According to hybrid DFT (HSE06), Sr₂W₃O₈ (No. 12) (under biaxial strain of -3.6% in the (010) plane) (remark: doubtful) has a calculated band-gap energy of 0.30 eV.